Computed values

With RPBE, we obtain for Si [Fd-3m] (tensile axis ∥ [211], all other σij = 0) a tensile stress (true) at 1% extension of 1.55 GPa, a tensile stress (true) at 2.5% extension of 3.81 GPa, a tensile stress (true) at 5% extension of 7.39 GPa, a tensile stress (true) at 7.5% extension of 10.6 GPa, a tensile stress (true) at 10% extension of 13.5 GPa and a tensile stress (true) at 12.5% extension of 15.9 GPa.